Calculated properties

Within GGA-PBEsol, ordered Hg₀.₅Zn₀.₅Se₀.₂₅Te₀.₇₅ (space group P3m1, No. 156) (remark: without LO-TO splitting) is found to have a top zone-centre optical mode of 187 cm-1.
MgLu₂Ge₂ (space group P4/mbm, No. 127) was studied in GGA-PBEsol, where its volume per atom equals 20 Å^3/atom.